First-principles data

When SiH2Me2 adsorbed on α-cristobalite SiO2(101) with 4.9 single silanols per nm² (non-dissociative adsorption, θ = 0.61 nm⁻²) is calculated with r²SCAN+rVV10, the distortion energy of the surface on adsorption is 0.05 eV, the adsorbate deformation energy is 0.02 eV, the interaction energy (E_int) of the distorted fragments, adsorbate and surface is -0.46 eV and the nonlocal dispersion contribution to the adsorption energy is -0.22 eV.